DFT results

Within DD-PBE0 on HSE06 geometries, Cl on O's site next to Y on Al's site in alpha-Al2O3 [R-3c] (charge 0, spin 1/2, about C1 symmetry, nucleus: Cl with 3 Al at 2.12 to 2.24 Å and 1 Y at 2.44 Å, part of the defect, 2.44 Å from the atom with the most spin) (remark: this charge is never the stable one) is found to have a quadrupolar coupling constant C$_Q$ of chlorine-35 of 17.9 MHz and a local spin population from Voronoi analysis of 0.087 electrons.
The Be-Cl pair (BeGa–ClO) in monoclinic gallium oxide (charge +1, spin 1/2, on the Ga site with 4 O at a mean 1.84 Å and the O site with 3 Ga at a mean 1.91 Å, about C1 symmetry, nucleus: Cl with 1 Be at 2.15 Å and 2 Ga at 2.36 to 2.40 Å, part of the defect, 2.89 Å from the atom with the most spin) was studied in HSE06 hybrid DFT, where its quadrupolar coupling constant C$_Q$ of chlorine-35 equals 16.0 MHz, its nuclear quadrupole coupling asymmetry η equals 0.56, its local spin population from Voronoi analysis equals 0.022 electrons, its N$_s$↑ − N$_s$↓ in the atom's PAW sphere equals 0.001 electrons and its p-projected spin magnetization within the atom's PAW sphere equals 0.019 electrons.